Calculated properties

GaAs/In0.3125Al0.6875As0.375P0.625 heterostructure, coherently strained to (110)-oriented GaAs; HSE06 with spin–orbit coupling; conduction band offset of In0.3125Al0.6875As0.375P0.625 with respect to GaAs: 0.090 eV; valence band offset of GaAs with respect to In0.3125Al0.6875As0.375P0.625: 0.608 eV; computed energy gap of GaAs: 1.304 eV; computed energy gap of In0.3125Al0.6875As0.375P0.625: 2.002 eV
In0.0625Ga0.9375As0.8125P0.1875/Al0.8125Ga0.1875As0.6875P0.3125 heterostructure, coherently strained to (001)-oriented GaAs; HSE06 with spin–orbit coupling; conduction band offset of Al0.8125Ga0.1875As0.6875P0.3125 with respect to In0.0625Ga0.9375As0.8125P0.1875: 0.021 eV; valence band offset of In0.0625Ga0.9375As0.8125P0.1875 with respect to Al0.8125Ga0.1875As0.6875P0.3125: 0.504 eV; computed energy gap of In0.0625Ga0.9375As0.8125P0.1875: 1.393 eV; computed energy gap of Al0.8125Ga0.1875As0.6875P0.3125: 1.918 eV
AlAs0.4375P0.5625/In0.3125Al0.25Ga0.4375As heterostructure, coherently strained to (110)-oriented In0.375Al0.625P; HSE06 with spin–orbit coupling; conduction band offset of In0.3125Al0.25Ga0.4375As with respect to AlAs0.4375P0.5625: 0.140 eV; valence band offset of AlAs0.4375P0.5625 with respect to In0.3125Al0.25Ga0.4375As: -0.861 eV; computed energy gap of AlAs0.4375P0.5625: 2.019 eV; computed energy gap of In0.3125Al0.25Ga0.4375As: 1.297 eV
AlAs0.5625Sb0.4375/GaAs0.625Sb0.375 heterostructure, coherently strained to (110)-oriented InP; HSE06 with spin–orbit coupling; conduction band offset of GaAs0.625Sb0.375 with respect to AlAs0.5625Sb0.4375: -0.499 eV; valence band offset of AlAs0.5625Sb0.4375 with respect to GaAs0.625Sb0.375: -0.476 eV; computed energy gap of AlAs0.5625Sb0.4375: 1.565 eV; computed energy gap of GaAs0.625Sb0.375: 0.589 eV
InAs0.8125Sb0.1875/GaAs0.1875Sb0.8125 heterostructure, coherently strained to (001)-oriented GaSb; HSE06 with spin–orbit coupling; conduction band offset of GaAs0.1875Sb0.8125 with respect to InAs0.8125Sb0.1875: 0.587 eV; valence band offset of InAs0.8125Sb0.1875 with respect to GaAs0.1875Sb0.8125: -0.326 eV; computed energy gap of InAs0.8125Sb0.1875: 0.111 eV; computed energy gap of GaAs0.1875Sb0.8125: 0.371 eV
Si0.875Sn0.125/Si0.125Ge0.875 heterostructure, coherently strained to (001)-oriented Si0.0625Ge0.9375; HSE06 with spin–orbit coupling; conduction band offset of Si0.125Ge0.875 with respect to Si0.875Sn0.125: 0.493 eV; valence band offset of Si0.875Sn0.125 with respect to Si0.125Ge0.875: -0.327 eV; computed energy gap of Si0.875Sn0.125: 0.667 eV; computed energy gap of Si0.125Ge0.875: 0.834 eV
In0.4375Al0.5625As/In0.625Ga0.375As0.8125P0.1875 on InP(110); HSE06 with spin–orbit coupling; conduction band offset of In0.625Ga0.375As0.8125P0.1875 with respect to In0.4375Al0.5625As: -0.548 eV; valence band offset of In0.4375Al0.5625As with respect to In0.625Ga0.375As0.8125P0.1875: -0.215 eV; computed energy gap of In0.4375Al0.5625As: 1.497 eV; computed energy gap of In0.625Ga0.375As0.8125P0.1875: 0.733 eV
Hg0.4375Zn0.5625S0.625Se0.0625Te0.3125/Hg0.0625Mg0.9375S0.6875Te0.3125 heterostructure, coherently strained to (001)-oriented InP; HSE06 with spin–orbit coupling; conduction band offset of Hg0.0625Mg0.9375S0.6875Te0.3125 with respect to Hg0.4375Zn0.5625S0.625Se0.0625Te0.3125: 1.037 eV; valence band offset of Hg0.4375Zn0.5625S0.625Se0.0625Te0.3125 with respect to Hg0.0625Mg0.9375S0.6875Te0.3125: 0.482 eV; computed energy gap of Hg0.4375Zn0.5625S0.625Se0.0625Te0.3125: 1.020 eV; computed energy gap of Hg0.0625Mg0.9375S0.6875Te0.3125: 2.539 eV
PbZrO3/BaZr0.75Ti0.25O3 heterostructure, coherently strained to (001)-oriented PbZrO3; a dielectric-dependent hybrid with spin–orbit coupling (remark: this method failed a lab check: barrier for electrons); conduction band offset of BaZr0.75Ti0.25O3 with respect to PbZrO3: -0.168 eV
In0.125Al0.3125Ga0.5625Sb/Al0.375Ga0.625Sb heterostructure, coherently strained to (110)-oriented GaSb; HSE06 with spin–orbit coupling; conduction band offset of Al0.375Ga0.625Sb with respect to In0.125Al0.3125Ga0.5625Sb: 0.054 eV; valence band offset of In0.125Al0.3125Ga0.5625Sb with respect to Al0.375Ga0.625Sb: 0.092 eV; computed energy gap of In0.125Al0.3125Ga0.5625Sb: 0.901 eV; computed energy gap of Al0.375Ga0.625Sb: 1.047 eV
In0.75Ga0.25As0.5P0.5/In0.8125Al0.1875P heterostructure, coherently strained to (001)-oriented InP; HSE06 with spin–orbit coupling; conduction band offset of In0.8125Al0.1875P with respect to In0.75Ga0.25As0.5P0.5: 0.420 eV; valence band offset of In0.75Ga0.25As0.5P0.5 with respect to In0.8125Al0.1875P: 0.295 eV; computed energy gap of In0.75Ga0.25As0.5P0.5: 0.960 eV; computed energy gap of In0.8125Al0.1875P: 1.676 eV
In0.4375Al0.125Ga0.4375P/GaAs on GaAs(110); HSE06 with spin–orbit coupling; conduction band offset of GaAs with respect to In0.4375Al0.125Ga0.4375P: -0.279 eV; valence band offset of In0.4375Al0.125Ga0.4375P with respect to GaAs: -0.537 eV; computed energy gap of In0.4375Al0.125Ga0.4375P: 2.121 eV; computed energy gap of GaAs: 1.304 eV
In0.125Ga0.875As0.8125Sb0.1875/AlAs0.5625Sb0.4375 heterostructure, coherently strained to (001)-oriented InP; HSE06 with spin–orbit coupling; conduction band offset of AlAs0.5625Sb0.4375 with respect to In0.125Ga0.875As0.8125Sb0.1875: 0.617 eV; valence band offset of In0.125Ga0.875As0.8125Sb0.1875 with respect to AlAs0.5625Sb0.4375: 0.351 eV; computed energy gap of In0.125Ga0.875As0.8125Sb0.1875: 0.585 eV; computed energy gap of AlAs0.5625Sb0.4375: 1.553 eV
GaAs0.875Sb0.125/GaAs on AlAs(001); HSE06 with spin–orbit coupling; conduction band offset of GaAs with respect to GaAs0.875Sb0.125: 0.034 eV; valence band offset of GaAs0.875Sb0.125 with respect to GaAs: 0.193 eV; computed energy gap of GaAs0.875Sb0.125: 1.044 eV; computed energy gap of GaAs: 1.271 eV
In0.9375Al0.0625As0.25P0.75/InP heterostructure, coherently strained to (001)-oriented InP; HSE06 with spin–orbit coupling; conduction band offset of InP with respect to In0.9375Al0.0625As0.25P0.75: 0.033 eV; valence band offset of In0.9375Al0.0625As0.25P0.75 with respect to InP: 0.126 eV; computed energy gap of In0.9375Al0.0625As0.25P0.75: 1.225 eV; computed energy gap of InP: 1.384 eV
In0.25Ga0.75As0.8125Sb0.1875/In0.875Ga0.125As on InP(110); HSE06 with spin–orbit coupling; conduction band offset of In0.875Ga0.125As with respect to In0.25Ga0.75As0.8125Sb0.1875: -0.173 eV; valence band offset of In0.25Ga0.75As0.8125Sb0.1875 with respect to In0.875Ga0.125As: 0.054 eV; computed energy gap of In0.25Ga0.75As0.8125Sb0.1875: 0.529 eV; computed energy gap of In0.875Ga0.125As: 0.410 eV
Ge0.9375Sn0.0625/ZnS0.375Se0.375Te0.25 heterostructure, coherently strained to (110)-oriented GaAs; HSE06 with spin–orbit coupling (remark: this method failed a lab check: barrier for electrons); conduction band offset of ZnS0.375Se0.375Te0.25 with respect to Ge0.9375Sn0.0625: 0.190 eV
Al0.625Ga0.375P/Al0.875Ga0.125As0.0625P0.9375 heterostructure, coherently strained to (001)-oriented GaAs0.3125P0.6875; HSE06 with spin–orbit coupling; conduction band offset of Al0.875Ga0.125As0.0625P0.9375 with respect to Al0.625Ga0.375P: -0.112 eV; valence band offset of Al0.625Ga0.375P with respect to Al0.875Ga0.125As0.0625P0.9375: 0.121 eV; computed energy gap of Al0.625Ga0.375P: 2.144 eV; computed energy gap of Al0.875Ga0.125As0.0625P0.9375: 2.153 eV
AlSb/ZnTe on Hg0.25Cd0.75Se(110); HSE06 with spin–orbit coupling (remark: this method failed a lab check: barrier for electrons); conduction band offset of ZnTe with respect to AlSb: 0.017 eV
β-Al0.5Ga1.5O3/β-AlIn0.25Ga0.75O3 on β-Ga2O3(010); a dielectric-dependent hybrid with spin–orbit coupling; conduction band offset of β-AlIn0.25Ga0.75O3 with respect to β-Al0.5Ga1.5O3: 0.150 eV; computed energy gap of β-Al0.5Ga1.5O3: 5.440 eV; computed energy gap of β-AlIn0.25Ga0.75O3: 5.733 eV
InP/In0.8125Ga0.1875As0.4375P0.5625 on InP(001); HSE06 with spin–orbit coupling; conduction band offset of In0.8125Ga0.1875As0.4375P0.5625 with respect to InP: -0.170 eV; valence band offset of InP with respect to In0.8125Ga0.1875As0.4375P0.5625: -0.226 eV; computed energy gap of InP: 1.384 eV; computed energy gap of In0.8125Ga0.1875As0.4375P0.5625: 0.988 eV
Al0.25Ga0.75As/AlAs0.4375P0.5625 heterostructure, coherently strained to (001)-oriented GaAs; HSE06 with spin–orbit coupling; conduction band offset of AlAs0.4375P0.5625 with respect to Al0.25Ga0.75As: -0.343 eV; valence band offset of Al0.25Ga0.75As with respect to AlAs0.4375P0.5625: 0.622 eV; computed energy gap of Al0.25Ga0.75As: 1.623 eV; computed energy gap of AlAs0.4375P0.5625: 1.902 eV
Al0.9375Ga0.0625N/GaN heterostructure, coherently strained to (0001)-oriented GaN; HSE06 with spin–orbit coupling; conduction band offset of GaN with respect to Al0.9375Ga0.0625N: -1.214 eV; computed energy gap of Al0.9375Ga0.0625N: 4.930 eV; computed energy gap of GaN: 3.223 eV
GaSb/In0.3125Ga0.6875Sb on GaSb(001); HSE06 with spin–orbit coupling; conduction band offset of In0.3125Ga0.6875Sb with respect to GaSb: -0.116 eV; valence band offset of GaSb with respect to In0.3125Ga0.6875Sb: -0.122 eV; computed energy gap of GaSb: 0.589 eV; computed energy gap of In0.3125Ga0.6875Sb: 0.351 eV
β-Al1.25Ga0.75O3/β-Al0.75Ga1.25O3 heterostructure, coherently strained to (010)-oriented β-Ga2O3; a dielectric-dependent hybrid with spin–orbit coupling; conduction band offset of β-Al0.75Ga1.25O3 with respect to β-Al1.25Ga0.75O3: -0.517 eV; computed energy gap of β-Al1.25Ga0.75O3: 6.367 eV; computed energy gap of β-Al0.75Ga1.25O3: 5.781 eV
In0.0625Al0.0625Ga0.875N/In0.1875Al0.4375Ga0.375N heterostructure, coherently strained to (0001)-oriented Mg0.0625Zn0.9375O; HSE06 with spin–orbit coupling; conduction band offset of In0.1875Al0.4375Ga0.375N with respect to In0.0625Al0.0625Ga0.875N: 0.119 eV; computed energy gap of In0.0625Al0.0625Ga0.875N: 2.992 eV; computed energy gap of In0.1875Al0.4375Ga0.375N: 3.208 eV
Al0.25Ga0.75As/AlP0.8125Sb0.1875 on GaAs(001); HSE06 with spin–orbit coupling; conduction band offset of AlP0.8125Sb0.1875 with respect to Al0.25Ga0.75As: -0.412 eV; valence band offset of Al0.25Ga0.75As with respect to AlP0.8125Sb0.1875: 0.310 eV; computed energy gap of Al0.25Ga0.75As: 1.623 eV; computed energy gap of AlP0.8125Sb0.1875: 1.522 eV
Si0.53125Ge0.46875/Si0.84375Ge0.15625 heterostructure, coherently strained to (001)-oriented Si0.53125Ge0.46875; HSE06 with spin–orbit coupling; conduction band offset of Si0.84375Ge0.15625 with respect to Si0.53125Ge0.46875: -0.282 eV; valence band offset of Si0.53125Ge0.46875 with respect to Si0.84375Ge0.15625: 0.177 eV; computed energy gap of Si0.53125Ge0.46875: 0.975 eV; computed energy gap of Si0.84375Ge0.15625: 0.870 eV
Cd0.625Mg0.375Se/CdSe0.8125Te0.1875 heterostructure, coherently strained to (001)-oriented Hg0.5625Cd0.4375Se; HSE06 with spin–orbit coupling; conduction band offset of CdSe0.8125Te0.1875 with respect to Cd0.625Mg0.375Se: -0.340 eV; valence band offset of Cd0.625Mg0.375Se with respect to CdSe0.8125Te0.1875: -0.474 eV; computed energy gap of Cd0.625Mg0.375Se: 2.016 eV; computed energy gap of CdSe0.8125Te0.1875: 1.202 eV
Zn0.25Cd0.75Se/ZnS0.1875Te0.8125 heterostructure, coherently strained to (001)-oriented ZnTe; HSE06 with spin–orbit coupling; conduction band offset of ZnS0.1875Te0.8125 with respect to Zn0.25Cd0.75Se: 0.988 eV; valence band offset of Zn0.25Cd0.75Se with respect to ZnS0.1875Te0.8125: -0.674 eV; computed energy gap of Zn0.25Cd0.75Se: 1.469 eV; computed energy gap of ZnS0.1875Te0.8125: 1.783 eV
Si0.21875Ge0.78125/Si0.40625Ge0.59375 heterostructure, coherently strained to (001)-oriented Si0.5Ge0.5; HSE06 with spin–orbit coupling; conduction band offset of Si0.40625Ge0.59375 with respect to Si0.21875Ge0.78125: -0.073 eV; valence band offset of Si0.21875Ge0.78125 with respect to Si0.40625Ge0.59375: 0.196 eV; computed energy gap of Si0.21875Ge0.78125: 0.832 eV; computed energy gap of Si0.40625Ge0.59375: 0.955 eV
K0.5Ag0.5NbO3/LaScO3 heterostructure, coherently strained to (001)-oriented LaScO3; a dielectric-dependent hybrid with spin–orbit coupling (remark: this method failed a lab check: barrier for electrons); conduction band offset of LaScO3 with respect to K0.5Ag0.5NbO3: 3.023 eV